r²SCAN+rVV10 predicts that AgSn3Te4 (space group I4/mmm, tetragonal) has a main component V_zz of the EFG tensor at Ag of 1.10 ×10²¹ V/m² and an EFG asymmetry (Ag) of 0.00. DFT-r2SCAN gives Fe4Ni (space group Fmmm, orthorhombic) a main component V_zz of the EFG tensor at Ni of -1.73 ×10²¹ V/m², an EFG asymmetry (Ni) of 0.27, a magnitude of e²qQ/h at the Ni site of 6.79 MHz and a highest zero-field quadrupole resonance frequency of the Ni nuclei of 3.44 MHz. r²SCAN+rVV10 predicts that KYGeS4 (space group P21, monoclinic) has a main component V_zz of the EFG tensor at K of 0.86 ×10²¹ V/m², an EFG asymmetry (K) of 0.31, a magnitude of e²qQ/h at the K site of 1.26 MHz, a highest zero-field quadrupole resonance frequency of the K nuclei of 0.641 MHz, a main component V_zz of the EFG tensor at Y of -3.73 ×10²¹ V/m² and an EFG asymmetry (Y) of 0.81. r²SCAN+U gives Ag2MnF6 (space group P42/mnm, tetragonal) a main component V_zz of the EFG tensor at Ag of -1.11 ×10²¹ V/m², an EFG asymmetry (Ag) of 0.28, a main component V_zz of the EFG tensor at Mn of -0.72 ×10²¹ V/m², an EFG asymmetry (Mn) of 0.85, a magnitude of e²qQ/h at the Mn site of 5.73 MHz and a highest zero-field quadrupole resonance frequency of the Mn nuclei of 1.55 MHz. r²SCAN+U predicts that MnSnSbO6 (space group C2/c, monoclinic) has a main component V_zz of the EFG tensor at Mn of -4.37 ×10²¹ V/m², an EFG asymmetry (Mn) of 0.65, a magnitude of e²qQ/h at the Mn site of 34.9 MHz, a highest zero-field quadrupole resonance frequency of the Mn nuclei of 9.78 MHz, a main component V_zz of the EFG tensor at Sn of -12.9 ×10²¹ V/m² and an EFG asymmetry (Sn) of 0.67. DFT-r2SCAN predicts that LaTiAlGe2 (space group I-4m2, tetragonal) has a main component V_zz of the EFG tensor at La of -3.80 ×10²¹ V/m², an EFG asymmetry (La) of 0.00, a magnitude of e²qQ/h at the La site of 18.9 MHz, a highest zero-field quadrupole resonance frequency of the La nuclei of 4.06 MHz, a main component V_zz of the EFG tensor at Ti of -3.12 ×10²¹ V/m² and an EFG asymmetry (Ti) of 0.00. r²SCAN+rVV10 gives C13H10IN3O7 (space group P-1, triclinic) a main component V_zz of the EFG tensor at I of 109 ×10²¹ V/m², an EFG asymmetry (I) of 0.03, a magnitude of e²qQ/h at the I site of 1820 MHz and a highest zero-field quadrupole resonance frequency of the I nuclei of 546 MHz. DFT-r2SCAN gives Ac2AuIrO8 (space group P-1) a main component V_zz of the EFG tensor at Ac of -27.1 ×10²¹ V/m² and an EFG asymmetry (Ac) of 0.15.